Within r2SCAN meta-GGA, a stack of amorphous SiO2 between Pt(111) electrodes (interface 2) (remark: one small model of the interface) is found to have a N(Pt–O)/A across the electrode/oxide interface of 3.0 per nm², a mean Pt–O bond distance between electrode and oxide of 2.13 Å, a N(Pt–Si)/A across the electrode/oxide interface of 2.0 per nm² and a mean Pt–Si bond distance between electrode and oxide of 2.32 Å.